{"formula": "orthorhombic Mn2Co3Si", "sg": "Cmmm, No. 65", "xc": "PBEsol+DMFT", "largest lasting magnetic moment of any d shell in the paramagnetic regime [μB]": 3.414, "maximum equal-time d-shell moment [μB]": 3.600}
{"formula": "tetragonal Ru2NiAl3", "sg": "P4/mmm, No. 123", "xc": "PBEsol+DMFT", "largest lasting magnetic moment of any d shell in the paramagnetic regime [μB]": 0.101, "maximum equal-time d-shell moment [μB]": 1.370, "mass enhancement factor": 1.170}
{"formula": "tetragonal LaNiAs2", "sg": "P4/nmm, No. 129", "case": "+2% biaxial (001) strain at constant perpendicular cell length", "xc": "PBEsol+DMFT", "largest lasting magnetic moment of any d shell in the paramagnetic regime [μB]": 0.099, "maximum equal-time d-shell moment [μB]": 1.008, "mass enhancement factor": 1.212}
{"formula": "tetragonal Mn5Au3", "sg": "P4/mmm, No. 123", "xc": "PBEsol+DMFT", "remark": "not the ground state", "largest lasting magnetic moment of any d shell in the paramagnetic regime [μB]": 3.782, "maximum equal-time d-shell moment [μB]": 3.880}
{"formula": "TiCo5", "sg": "F-43m", "xc": "PBEsol+DMFT", "largest lasting magnetic moment of any d shell in the paramagnetic regime [μB]": 1.258, "maximum equal-time d-shell moment [μB]": 1.733, "mass enhancement factor": 2.415}
{"formula": "tetragonal Co3IrNi4", "sg": "P4/mmm, No. 123", "xc": "PBEsol+DMFT", "largest lasting magnetic moment of any d shell in the paramagnetic regime [μB]": 1.280, "maximum equal-time d-shell moment [μB]": 1.762, "mass enhancement factor": 2.838}
{"formula": "monoclinic Mn3Pt5", "sg": "P2/m, No. 10", "case": "(001) biaxial strain, ε = -0.5%", "xc": "PBEsol+DMFT", "largest lasting magnetic moment of any d shell in the paramagnetic regime [μB]": 3.806, "maximum equal-time d-shell moment [μB]": 3.932}
{"formula": "cubic CoRh2S4", "sg": "Fd-3m, No. 227", "xc": "PBEsol+DMFT", "largest lasting magnetic moment of any d shell in the paramagnetic regime [μB]": 0.395, "maximum equal-time d-shell moment [μB]": 1.530, "mass enhancement factor": 1.316}